Calculated properties

* SeS2 in C2, No. 5: HSE06 (remark: doubtful: it includes the strain energy of another functional's geometry) mixing enthalpy (reference states: Se and S, both in space group P3221) 33.83 meV atom⁻¹